## KO$_6$Ti$_2$Y (I-42m, tetragonal), in the KYSn$_2$O$_6$ lattice
PBEsol results
mean distance to the nearest neighbour: 2.140 Å
mean distance from the Ti site to its 6 nearest neighbours: 2.036 Å

## GeO$_8$Si$_2$Sn (P1, triclinic), +2.4% (001) biaxial strain, out-of-plane dimension fixed
PBEsol results
mean distance to the nearest neighbour: 1.683 Å
shortest distance from O to its first shell of neighbours: 1.618 Å
longest distance from O to its first shell of neighbours: 1.961 Å

## HfO$_4$Zr (P-4m2, tetragonal), in the ZrTiO$_4$ lattice
PBEsol results
mean distance to the nearest neighbour: 2.048 Å
mean distance from the Hf site to its 4 nearest neighbours: 2.042 Å

## Hf$_3$Se$_4$Te$_4$Zr, atomically thin sheet, biaxially strained in plane by -3%
PBE results
mean distance to the nearest neighbour: 2.730 Å
height between the outermost atoms: 3.463 Å
shortest distance from Se to its first shell of neighbours: 2.647 Å
longest distance from Se to its first shell of neighbours: 2.676 Å

## BaO$_6$SrTi$_2$ (Amm2, orthorhombic), applied [010]–[001] shear of +3.6%
PBE results
mean distance to the nearest neighbour: 2.062 Å
shortest distance from Sr to its first shell of neighbours: 2.668 Å
longest distance from Sr to its first shell of neighbours: 3.063 Å

## Al$_2$AsP (R3m, rhombohedral), in the Ga$_2$PAs lattice
PBEsol results
mean distance to the nearest neighbour: 2.381 Å
mean distance from the Al site to its 4 nearest neighbours: 2.403 Å

## GaSb, atomically thin sheet
PBE results
mean distance to the nearest neighbour: 2.792 Å
height between the outermost atoms: 3.599 Å
lattice constant a: 4.269 Å
mean distance from the Ga site to its 8 nearest neighbours: 2.905 Å

## AlLi (Fd-3m, cubic), in the LiIn lattice
PBEsol results
mean distance to the nearest neighbour: 2.933 Å
mean distance from the Al site to its 8 nearest neighbours: 2.933 Å

## LuO$_3$Y (P3m1, trigonal), in the LaYO$_3$ lattice
PBE results
mean distance to the nearest neighbour: 2.322 Å
mean distance from the Lu site to its 7 nearest neighbours: 2.470 Å

## Br$_3$Cs$_2$I$_3$Sn (Fmm2, orthorhombic), +2.4% (100) biaxial strain, out-of-plane dimension fixed
PBE results
mean distance to the nearest neighbour: 3.079 Å
shortest distance from Br to its first shell of neighbours: 2.670 Å
longest distance from Br to its first shell of neighbours: 2.682 Å

## 4H-CSi, applied [11-20]–[1-100] shear of +1.2%
PBEsol results
mean distance to the nearest neighbour: 1.882 Å
shortest distance from C to its first shell of neighbours: 1.881 Å
longest distance from C to its first shell of neighbours: 1.896 Å

## Li$_5$OSb (F-43m, cubic), in the Li$_5$BiO lattice
PBEsol results
mean distance to the nearest neighbour: 2.134 Å
mean distance from the Sb site to its 16 nearest neighbours: 3.276 Å

## Hf$_3$N$_4$Ti (R-3m, rhombohedral), +2.4% (10-10) biaxial strain, out-of-plane dimension fixed
PBE results
mean distance to the nearest neighbour: 2.247 Å
shortest distance from Hf to its first shell of neighbours: 2.241 Å
longest distance from Hf to its first shell of neighbours: 2.306 Å

## GeSc$_2$Te$_4$ (I-4m2, tetragonal), +2.4% (001) biaxial strain, out-of-plane dimension fixed
PBEsol results
mean distance to the nearest neighbour: 2.876 Å
shortest distance from Sc to its first shell of neighbours: 2.845 Å
longest distance from Sc to its first shell of neighbours: 2.986 Å

## In$_2$PSb (Cm, monoclinic), -1.5% (001) biaxial strain, out-of-plane dimension fixed
LDA results
mean distance to the nearest neighbour: 2.651 Å
shortest distance from P to its first shell of neighbours: 2.628 Å
longest distance from P to its first shell of neighbours: 2.758 Å

## FeNi$_2$Pd (Pmm2, orthorhombic), applied [010]–[100] shear of +2.25%
PBEsol results
mean distance to the nearest neighbour: 2.489 Å
shortest distance from Ni to its first shell of neighbours: 2.444 Å
longest distance from Ni to its first shell of neighbours: 2.672 Å

## GeO$_7$Sc$_2$Si (Cm, monoclinic), in the In$_2$SiGeO$_7$ lattice
PBEsol results
mean distance to the nearest neighbour: 1.771 Å
mean distance from the Sc site to its 6 nearest neighbours: 2.154 Å

## PtS$_2$Se$_2$Sn (Pm, monoclinic), ε = +2.4% along [010], all other strain components zero
PBE+D3(BJ) results
mean distance to the nearest neighbour: 2.541 Å
shortest distance from S to its first shell of neighbours: 2.434 Å
longest distance from S to its first shell of neighbours: 2.629 Å

## As$_4$In$_5$N (R3m, rhombohedral), applied [0001]–[1-100] shear of +6.75%
r²SCAN results
mean distance to the nearest neighbour: 2.488 Å
shortest distance from In to its first shell of neighbours: 2.163 Å
longest distance from In to its first shell of neighbours: 2.645 Å

## Cl$_6$NaNb, atomically thin sheet, biaxially strained in plane by +1.5%
PBEsol results
mean distance to the nearest neighbour: 2.408 Å

## Ca$_2$GeN$_4$Ti (I-4, tetragonal), -3% (001) biaxial strain, out-of-plane dimension fixed
PBEsol results
mean distance to the nearest neighbour: 1.969 Å
shortest distance from Ti to its first shell of neighbours: 1.887 Å
longest distance from Ti to its first shell of neighbours: 1.887 Å

## Sc$_2$SnTe$_4$, atomically thin sheet
PBE results
mean distance to the nearest neighbour: 2.971 Å
height between the outermost atoms: 10.68 Å
lattice constant a: 4.256 Å
mean distance from the Sc site to its 6 nearest neighbours: 2.977 Å

## LaTe (Fm-3m, cubic), in the LaSe lattice
PBEsol results
mean distance to the nearest neighbour: 3.010 Å
mean distance from the Te site to its 6 nearest neighbours: 3.010 Å

## Sr2ZrTiO6 (Fm-3m), -3% uniaxial strain along [001], other dimensions held
r²SCAN results
mean distance to the nearest neighbour: 2.114 Å
shortest distance from Ti to its first shell of neighbours: 1.891 Å
longest distance from Ti to its first shell of neighbours: 1.959 Å